Within r2SCAN+U+rVV10 shifted to the HSE06 gap, RbInVCl6 (P-31c) is found to have a long-wavelength refractive index of 1.72, an optical permittivity ε_opt of 2.96, a real refractive index (589 nm) of 1.76, an optical anisotropy Δn in the long-wavelength limit of 0.046, a birefringence (λ = 589 nm) of 0.070 and an Abbe number of 19. LaAgZn (Imm2) was studied in r2SCAN meta-GGA, where its unscreened Drude ħω_p equals 3.37 eV, its minimum Drude plasma frequency over polarization directions equals 2.59 eV, its lowest plasmon energy equals 11.48 eV, its plasmonic FOM (−Re ε/Im ε) at 633 nm equals 0.71, its solar-weighted absorptance of an optically thick sample equals 33 % and its luminous transmittance T_lum for a 10 nm thin film equals 35 %.